First-principles data

rock-salt TiC in Fm-3m, (001) surface, 8.6 Å film; DFT-PBEsol; DOS within ~0.2 eV of E_F: 0.180 states/eV per atom
cubic nickel disilicide (NiSi2) in Fm-3m, (111) slab, 18.7 Å film; DFT-PBE; DOS within ~0.2 eV of E_F: 0.311 states/eV per atom
monoclinic AlCu in C2/m; DFT-PBEsol; DOS within ~0.2 eV of E_F: 0.307 states/eV per atom; mean magnitude of the group velocity on the Fermi surface: 9.565 10⁵ m/s
trigonal TiMoN2 in P-3m1, (10-10) slab, 9.9 Å film; DFT-PBE; DOS within ~0.2 eV of E_F: 0.443 states/eV per atom
monoclinic CaAl2C2 in P2/m, (110) slab, 7.5 Å film; RPBE; DOS within ~0.2 eV of E_F: 0.285 states/eV per atom
rhombohedral GaAlAsBi in R3m, (11-20) slab, 6.3 Å film; DFT (LDA); DOS within ~0.2 eV of E_F: 0.183 states/eV per atom
tetragonal HfWO4 in I-4m2; DFT-PBE; DOS within ~0.2 eV of E_F: 0.504 states/eV per atom
orthorhombic TaWMo2Si8 in Cmm2, (010) slab, 11.8 Å film; revPBE; DOS within ~0.2 eV of E_F: 0.385 states/eV per atom
iron rhodium (FeRh), (110) surface slab, about 11 Å thick; DFT-PBEsol; DOS within ~0.2 eV of E_F: 0.866 states/eV per atom; spin polarisation of the electronic states near the Fermi level: -64.04 %; maximum atom-resolved spin moment: 3.244 Bohr magnetons
monoclinic AgAl5 in C2/m, (100) slab, 14.1 Å film; PW91 (remark: doubtful); DOS within ~0.2 eV of E_F: 0.390 states/eV per atom
rhombohedral copper chromium diselenide (CuCrSe2) in R3m, (11-20) slab, 5.5 Å film; DFT-PBE; DOS within ~0.2 eV of E_F: 0.407 states/eV per atom; spin polarisation of the electronic states near the Fermi level: 100 %; maximum atom-resolved spin moment: 3.515 Bohr magnetons
rhombohedral Pd2Cu3 in R-3m, (10-11) slab, 9.3 Å film; DFT-PBE; DOS within ~0.2 eV of E_F: 0.754 states/eV per atom
AuCu3-type LaBi3, (111) slab, 8.7 Å film; LDA (VWN); DOS within ~0.2 eV of E_F: 0.566 states/eV per atom
CsCl-type BeCo; DFT-PBEsol; DOS within ~0.2 eV of E_F: 0.968 states/eV per atom; mean magnitude of the group velocity on the Fermi surface: 3.437 10⁵ m/s; spin polarisation of the electronic states near the Fermi level: -50.71 %; maximum atom-resolved spin moment: 0.365 Bohr magnetons
rhombohedral TiAlO3 in R-3, (11-20) slab, 7.4 Å film; DFT-PBE (remark: doubtful); DOS within ~0.2 eV of E_F: 0.158 states/eV per atom; spin polarisation of the electronic states near the Fermi level: -67.72 %
delta-hafnium nitride, (110) slab, 11.3 Å film; DFT-PBEsol; DOS within ~0.2 eV of E_F: 0.449 states/eV per atom
tetragonal CeNi2SiGe in I4mm, (100) slab, 8.2 Å film; DFT-PBE; DOS within ~0.2 eV of E_F: 1.787 states/eV per atom
Au6Ag in C2/m, (001) surface, 19.1 Å film; PBE+D3 (remark: doubtful: the k-mesh, or the interpolation on it, may be too coarse); DOS within ~0.2 eV of E_F: 0.263 states/eV per atom
NbSiAs, (100) surface slab, about 10 Å thick; DFT-PBE; DOS within ~0.2 eV of E_F: 0.402 states/eV per atom
zinc-blende SnGe; PW91 (remark: doubtful); DOS within ~0.2 eV of E_F: 0.060 states/eV per atom
NbPS in Immm, (001) surface, 6.0 Å film; DFT-PBEsol; DOS within ~0.2 eV of E_F: 0.508 states/eV per atom
trigonal NiAgIn in P3m1; DFT (LDA); DOS within ~0.2 eV of E_F: 0.506 states/eV per atom
orthorhombic IrPtSi2 in Pmc21, (010) slab, 6.0 Å film; DFT-PBEsol; DOS within ~0.2 eV of E_F: 0.433 states/eV per atom
tetragonal TiVO4 in I-4m2, (100) slab, 3.8 Å film; DFT-PBE; DOS within ~0.2 eV of E_F: 0.570 states/eV per atom; spin polarisation of the electronic states near the Fermi level: 78.08 %; maximum atom-resolved spin moment: 0.723 Bohr magnetons